DFT results

r²SCAN gives a (100) thin film of Ti$_{2}$ZnAl$_{3}$ (thickness t ≈ 8 Å (ordered-cell indices), Sn substitution at the outermost Al sites) a density of states within about 0.2 eV of the Fermi energy of 0.548 states/eV per atom.
r²SCAN gives the BaSr$_{2}$Pd (001) surface (Cmcm) (10.4 Å thin film) a density of states within about 0.2 eV of the Fermi energy of 0.852 states/eV per atom.
HSE predicts that AgCu$_{3}$Ni$_{2}$Sn$_{2}$ (R-3m) has a density of states within about 0.2 eV of the Fermi energy of 0.263 states/eV per atom.
r²SCAN predicts that Ni$_{3}$AgSn$_{3}$ (Cm) has a density of states within about 0.2 eV of the Fermi energy of 0.492 states/eV per atom.